First-principles data

HgCd2S2Se (Cmc21), (100) slab, 6.3 Å thick film | vdW-DF3-opt2 | EA: 4.58 eV
Zn2Cd3SeTe4 (Imm2), (100) slab, 8.8 Å thick film | HISS | EA: 3.48 eV
ZnMgLi2N2 (R3m), (11-20) slab, 6.9 Å thick film | PBEsol | EA: 2.46 eV
MgZn2O3 (Cc), (010) surface, 9.6 Å film | PBEsol | EA: 3.90 eV
Ag2Ca3F8 (P2/m), (100) slab, 6.7 Å thick film | HSE06 | EA: 3.08 eV
BeK4P2 (R-3m), (11-20) slab, 5.5 Å thick film | r²SCAN | EA: 1.05 eV
AgCl (P42/mnm), (110) slab, 22.5 Å thick film | HSE06 (remark: doubtful: the cells may differ in a second way, such as a distortion that only some of them made, so their differences needn't come from the stated change) | EA: 4.47 eV [experimental value: AgCl (Fm-3m): electron affinity = 3 eV]
InK3Br4 (I4/mmm), (100) slab, 16.3 Å thick film | HSE06 | EA: 1.71 eV
SnCdS2 (P63mc), (11-20) slab, 9.9 Å thick film | PBEsol | EA: 3.91 eV
RhKSe2 (R3m), (11-20) slab, 9.6 Å thick film | LDA | EA: 3.74 eV
ordered In0.875Ga0.125Se, 2D form | sX-LDA (remark: doubtful) | EA: 4.58 eV
InSb2S4F, Ge-on-Sb substitution (5-fold site) in a sheet, site fraction 1/8 | HISS (remark: doubtful) | EA: 4.63 eV
PdPb2Cl6 (P21/c), (001) slab, 4.0 Å thick film | PBEsol | EA: 4.86 eV
ordered Ga0.2Al0.8N (I-4), (100) slab, 10.4 Å thick film | HSE06 | EA: 4.61 eV
CdBeSe2 (Pmn21), (100) slab, 9.7 Å thick film | WC | EA: 3.79 eV
NaBaAgSnSe4 (I-4), (100) surface, 11.1 Å film | r²SCAN | EA: 4.00 eV
Al2TeSe4 (I4/m), (100) slab, 11.2 Å thick film | HSE06 | EA: 4.62 eV
PtSnTiS6 (R3), 2D form, 2L | HSEsol (remark: doubtful: the cells may differ in a second way, such as a distortion that only some of them made, so their differences needn't come from the stated change) | EA: 5.40 eV
RhBr3, Te substituting for Br in a sheet, 1 in 24 | r²SCAN+D3(BJ)-ATM (remark: doubtful) | EA: 5.31 eV
NiMgO3 (Pnma), (100) slab, 10.2 Å thick film | HSE06 (remark: doubtful: this k-mesh is coarse for a metal) | EA: 6.28 eV
BiHgBaNa (F-43m), (110) slab, 11.3 Å thick film | r²SCAN+SOC | EA: 2.53 eV
Pb2TaRuO6 (R-3), (11-20) surface, 5.6 Å film | r²SCAN | EA: 3.63 eV
Cd3Hg2STe4 (R3m), (11-20) surface, 9.0 Å film | EV93 | EA: 3.58 eV
Pb3SeTe2 (P4/nmm), (110) slab, 9.6 Å thick film | PBEsol | EA: 3.85 eV
BiSbTe2Se, neutral Te-on-Se antisite (next to 3 Sb) in a sheet, 20-atom cell | PBEsol+D3(BJ) (remark: doubtful) | EA: 4.49 eV
Pt2S3Se (C2/m), sheet, 1 layer | r²SCAN+D3(BJ) | EA: 4.53 eV
CuLaCaTe3 (P21/m), (110) slab, 7.7 Å thick film | r²SCAN+rVV10 | EA: 3.06 eV
Cd3BeS2Te2 (R3m), (11-20) slab, 10.5 Å thick film | r²SCAN+D4 | EA: 3.92 eV
BaHfSe3 (Cmcm), (010) surface, 10.7 Å film | WC | EA: 4.07 eV
HgSn2S3 (I4/mmm), (110) slab, 11.5 Å thick film | r²SCAN+SOC | EA: 3.86 eV
ZrCaP2 (R3m), (11-20) slab, 7.6 Å thick film | r²SCAN | EA: 3.57 eV
La5As4Bi (I4/mmm), (110) slab, 6.2 Å thick film | HSE12s | EA: 3.64 eV